With PBEsol, we obtain for orthorhombic MgCoGeO4 (Imma) an a-axis lattice constant of 5.870 Å, a cell length b of 5.880 Å, a c-axis lattice parameter of 8.334 Å, a volumetric mass density of 5.076 g/cm^3, a mean nearest-neighbor separation of 1.928 Å and a min. O–1NN distance of 1.863 Å.